Computed values

r2SCAN meta-GGA predicts that Ba2MgMoO6 in Fm-3m, #225 has a total magnetic moment per atom of 0.00 μB/atom.

r2SCANh predicts that n = 2 Ruddlesden–Popper Sr3Ti2O7 has a total magnetic moment per atom of 0.00 μB/atom.

GGA-PBE predicts that Cr2SiO4 (chromous orthosilicate) in Fddd, #70 has a total magnetic moment per atom of 0.00 μB/atom.

r2SCAN+U predicts that CoGaF7 in P-1 has a total magnetic moment per atom of 0.00 μB/atom.

r2SCAN+U predicts that VIBr in Imma, #74 has a total magnetic moment per atom of 0.00 μB/atom.

r2SCAN meta-GGA gives LiSrIr in Pnma a total magnetic moment per atom of 0.00 μB/atom.

GGA-PBE gives Be2PN3 in Cc, #9 a total magnetic moment per atom of 0.00 μB/atom.

r2SCAN meta-GGA predicts that RbLaCu2O4 in P4/mmm, #123 has a total magnetic moment per atom of 0.00 μB/atom.